DFT results

Ag1 F7 Ir1 (C2) was studied in DFT (r2SCAN), where its density equals 4.83 g/cm³, its energy above competing phases equals 21 meV/atom and its cohesive energy equals 3.34 eV/atom.